HSE06@PBE run on α-GeSe in Pnma finished: computed band gap = 1.16 eV [expt.: band gap 1.1 eV (orthorhombic, indirect)]
WC run on TaVNbWO8 in Imm2, (010) facet, 10.2 Å thick film finished: computed band gap = 0.00 eV
rev-vdW-DF2 run on SnZnTeSe in R3m finished: computed band gap = 0.23 eV
HSE06 run on TaNbP2 in Imm2, (100) surface, 8.3 Å film finished: computed band gap = 0.00 eV